With r2SCAN meta-GGA, we obtain for LaNi3Ir2 in Cmmm, #65 a reflectivity at 450 nm of 60 %, a reflectivity at 550 nm of 66 %, a reflectivity at 633 nm of 66 % and a reflectivity at 650 nm of 66 %. With r2SCAN meta-GGA, we obtain for WCrMnAl in F-43m, #216 a reflectivity at 450 nm of 60 %, a reflectivity at 550 nm of 56 %, a reflectivity at 633 nm of 53 % and a reflectivity at 650 nm of 54 %. Calculations on Ca2LaNi6Zn9 in P6/mmm, #191 with r2SCAN meta-GGA yield a reflectivity at 450 nm of 48 %, a reflectivity at 550 nm of 56 %, a reflectivity at 633 nm of 57 % and a reflectivity at 650 nm of 58 %. With r2SCAN meta-GGA, we obtain for Pd6PtAu5 in Cmmm, #65 a reflectivity at 450 nm of 54 %, a reflectivity at 550 nm of 61 %, a reflectivity at 633 nm of 65 % and a reflectivity at 650 nm of 66 %. With r2SCAN meta-GGA, we obtain for Cu2C2N3H2Cl2 in Imma a reflectivity at 450 nm of 12 %, a reflectivity at 550 nm of 10 %, a reflectivity at 633 nm of 8 % and a reflectivity at 650 nm of 8 %. With r2SCAN meta-GGA, we obtain for BaIrIn4 in Pmma, #51 a reflectivity at 450 nm of 55 %, a reflectivity at 550 nm of 59 %, a reflectivity at 633 nm of 61 % and a reflectivity at 650 nm of 61 %. Calculations on Sr2PtZn2 in C2/m, #12 with r2SCAN meta-GGA yield a reflectivity at 450 nm of 52 %, a reflectivity at 550 nm of 49 %, a reflectivity at 633 nm of 51 % and a reflectivity at 650 nm of 53 %. Calculations on ScTe2 in C2/m, #12 with r²SCAN+rVV10 yield a reflectivity at 450 nm of 47 %, a reflectivity at 550 nm of 44 %, a reflectivity at 633 nm of 44 % and a reflectivity at 650 nm of 44 %.